Within HISS, a Si dangling bond (backed by two O and one Si) near the interface of SiO2 on Si(111) (1.4 Å into the amorphous SiO2 from interface 1, total charge 0, reaction: Si• + HCl → Si-Cl + H) (remark: one path at one site in one model; the released atom ends up bonded, not free; an end point may not be fully relaxed; more than one step, with one saddle converged; the path dips below its start; not checked against measurements) is found to have an energy barrier from the initial state to the transition state of 0.35 eV.